Computed values

At the HSE06 level, the N_O-F_O complex in cubic Sc2O3 (in its lowest form at each charge) (remark: not checked against measurements) shows a relaxation volume in charge state 0 of 3.5 Å^3, a (dE_f/dε_∥)_min over orientations, (001) biaxial strain, tension positive, q = 0 of -47 meV/%, a max. slope of formation energy vs. (001) biaxial tensile strain across orientational variants of the defect, charge 0 of -42 meV/%, a dE_f/dε for uniaxial stress ∥ [110] (ε > 0 in tension, q = 0, min. over orientations) of -31 meV/% and a strain sensitivity of the defect formation energy under [110] uniaxial tensile stress, signed maximum over orientations (q = 0) of -4 meV/%.
According to r2SCAN, the H_i-Li_Ga complex in GaN (in its lowest form at each charge) (remark: not checked against measurements) has a V_rel (q = -1, E_F = VBM) of 3.6 Å^3, a relaxation volume (charge state -1, electron reservoir at the CBM) of -2.2 Å^3, a formation energy shift per percent of tensile biaxial (001) strain, q = -1, at E_F = E_V of -37 meV/% and a slope of defect formation energy vs. tensile strain, uniaxial stress along [100], charge -1, Fermi level at the valence band edge of -13 meV/%.